Simulation summary

We ran revPBE on the (11-20) WP surface (P-6m2) (8.0 Å film) and found that its density of states within about 0.2 eV of the Fermi level is 0.709 states/eV per atom.